{"compound": "Ag₂YPS₄", "space_group": "#12", "method": "PET-OMAD-S (machine-learned potential)", "lowest optical phonon at the zone centre (negative if imaginary) [cm⁻¹]": -228.7}
{"compound": "Sc3Ge2N3O4", "space_group": "I-4m2", "method": "SevenNet-0 (machine-learned potential)", "lowest optical phonon at the zone centre (negative if imaginary) [cm⁻¹]": -265.1}
{"compound": "SiGe", "space_group": "#44", "system": "(100) in-plane biaxial strain of -1.5%", "method": "GFN1-xTB (tight binding)", "lowest optical phonon at the zone centre (negative if imaginary) [cm⁻¹]": 78.35}
{"compound": "SnSiO4", "space_group": "Cmmm", "system": "+2.4% biaxial strain in the (001) plane, other dimensions held", "method": "rigid-ion Morse (force field)", "lowest optical phonon at the zone centre (negative if imaginary) [cm⁻¹]": -234.9}
{"compound": "Co₃GeSi₄", "space_group": "#146", "method": "MACE-MPA-0 (machine-learned potential)", "remark": "doubtful: it relaxed to a cell whose proportions differ from the given one's by over 8%", "lowest optical phonon at the zone centre (negative if imaginary) [cm⁻¹]": 36.94}
{"compound": "Na2TaNbO6", "space_group": "P4/mmm", "method": "SevenNet-0 (machine-learned potential)", "lowest optical phonon at the zone centre (negative if imaginary) [cm⁻¹]": -146.3}
{"compound": "scheelite-type SrWO₄", "system": "external pressure of 6 GPa", "method": "DFT (PBE)", "lowest optical phonon at the zone centre (negative if imaginary) [cm⁻¹]": 71.23}
{"compound": "LaIrP", "space_group": "#109", "method": "rev-vdW-DF2", "lowest optical phonon at the zone centre (negative if imaginary) [cm⁻¹]": 84.16}
{"compound": "Cd₄Te₃Se", "space_group": "#215", "method": "DFT (PBE)", "lowest optical phonon at the zone centre (negative if imaginary) [cm⁻¹]": 37.32}
{"compound": "Sc₅Al₃N₈", "space_group": "#156", "method": "PET-MAD-S 1.6 (machine-learned potential)", "lowest optical phonon at the zone centre (negative if imaginary) [cm⁻¹]": 120.7}
{"compound": "wurtzite CdSe", "space_group": "#186", "system": "(112̄0) in-plane biaxial strain of -1.6%", "method": "bond-order (force field)", "lowest optical phonon at the zone centre (negative if imaginary) [cm⁻¹]": 58.33}
{"compound": "Ge₂Sc₂Te₅", "space_group": "#8", "method": "MACE-MPA-0 (machine-learned potential)", "lowest optical phonon at the zone centre (negative if imaginary) [cm⁻¹]": 22.08}